- zinc blende GaSb [#216]: DFT (PBE) average volume per atom 29.9 Å^3/atom